First-principles data

Crystal & Symmetry & System & Method & Remark & Result & experiment \\
\hline
(010)-oriented SnSiO$_4$ surface & Cmmm & 12.9 Å thick & DFT-PBE & - & IP 7.22 eV & - \\
(100)-oriented wurtzite-derived MgGeN$_2$ surface & - & 11.0 Å thick & PW91 & - & E$_{vac}$ − E$_{CBM}$ 3.23 eV & - \\
InGaSe$_2$ & P6$_3$mc & two-dimensional (2D) nanosheet, 3 layers thick & r2SCAN+D3(BJ) & doubtful & E$_{vac}$ − E$_{CBM}$ 4.87 eV & - \\
Cu2Al3 & C2/m & (010) surface, 4.4 Å film & DFT-r2SCAN & - & workfunction 4.09 eV & - \\
rutile WO2 & P42/mnm & - & DFT-PBE & - & lattice parameter a 5.006 Å; length of lattice vector c 2.703 Å; volumetric mass density 10.58 g/cm3; ⟨d$_{NN}$⟩ 1.986 Å; shortest interatomic distance d$_{min}$ 1.986 Å & WO2 (monoclinic, P21/c): density 10.8 g/cm³ (298 K) \\
Sr$_4$Sn$_2$BiSbP$_4$ & Fmm2 & barium-on-strontium substitution (Ba$_{\mathrm{Sr}}$) (next to 5 P and 1 Sn), 1 in every 8 substituted & PBE+D3 & - & electronic DOS in a window of about ±0.4 eV centered on the Fermi energy 0.319 states/eV per atom & - \\
Sb$_2$OS$_2$ & C2/m & two-dimensional (2D) nanosheet, 1L & r2SCAN+D3(BJ) & - & IP 5.55 eV & - \\
Hf$_2$TiS$_3$Se$_3$ & Cm & two-dimensional (2D) nanosheet, 1L & r2SCAN+D3(BJ) & - & calculated direct gap E$_g$,dir 0.532 eV & - \\
GaAl4N5 & C2/m & (100) surface, 16.8 Å film & DFT (LDA) & - & workfunction 5.32 eV & - \\
MgZn3S3Se & R3m & (11-20) surface, 5.9 Å film & DFT-PBE & - & IP 6.03 eV & - \\
NbWTe4 & Cm, #8 & two-dimensional structure, 3 layers & rVV10 & - & electronic DOS in a window of about ±0.2 eV centered on the Fermi energy 0.546 states/eV per atom & - \\
Ge$_3$Si$_2$ & P1 & - & DFT-r2SCAN & - & calculated width of the largest electronic gap close to E$_F$ 0.717 eV; calculated E$_{gap}$ (HOMO-LUMO) 0.717 eV & Si0.4Ge0.6 (alloy, amorphous): optical gap 1.41 eV (film, hydrogenated alloy) \\
InAl$_3$C$_3$ & P$\bar{6}$m2 & neutral antisite aluminum on the indium sublattice (Al$_{\mathrm{In}}$), simulation box of 28 atoms & WC & - & electronic DOS in a window of about ±0.4 eV centered on the Fermi energy 0.228 states/eV per atom & - \\
(11$\bar{2}$0)-oriented MgSnN$_2$ surface & P$\bar{6}$m2 & 3.7 Å thick & DFT-PBE & - & IP 4.77 eV & - \\
TaS2 & R-3m & - & DFT (LDA) & - & electronic DOS in a window of about ±0.2 eV centered on the Fermi energy 0.486 states/eV per atom; average Fermi velocity 5.332 10⁵ m/s & - \\
Cu & Fm-3m & (111) surface, 8.3 Å film & DFT (LDA) & doubtful: it includes the strain energy of another functional's geometry & surface energy σ 1.80 J/m^2 & Cu (fcc, Fm-3m): mean surface energy 1.7 J/m² \\
Ti3CN2 & Cmmm & (010) surface, 6.4 Å film & DFT-r2SCAN & - & ⟨d$_{NN}$⟩ 2.074 Å; z$_{max}$ − z$_{min}$ of the slab's atomic positions 4.399 Å; shortest interatomic distance d$_{min}$ 2.019 Å & - \\
(010)-oriented orthorhombic Ni$_2$Ge surface & - & 3.8 Å thick & DFT-r2SCAN & - & workfunction 4.77 eV & - \\
stishovite (SiO2) & P42/mnm & (001) surface, 8.1 Å film & DFT-PBE & doubtful: it includes the strain energy of another functional's geometry & surface energy σ 2.37 J/m^2 & SiO2 (phase not stated): mean surface energy 0.287 J/m² \\
hexagonal diamond Si & P63/mmc & (11-20) surface, 5.7 Å film, hydrogen-capped & DFT-HSE06 & - & IP 5.69 eV & - \\
Pd$_5$InAs & P4/mmm & neutral indium monovacancy (V$_{\mathrm{In}}$), 28 atoms per supercell, pure elements as reference & DFT-PBE & - & formation energy E$_f$ 3.14 eV & - \\
GaAl2P2As & Cm & - & PBE+D3(BJ) & - & directionally averaged hole effective mass (harmonic mean) 0.264 m0 & - \\
Cs2S3 & Cmc21 & (100) surface, 11.7 Å film & DFT-PBE & - & surface energy σ 0.15 J/m^2 & - \\
(100)-oriented GaAl$_2$Sb$_3$ surface & Imm2 & 8.7 Å thick & LAK & - & IP 4.91 eV & - \\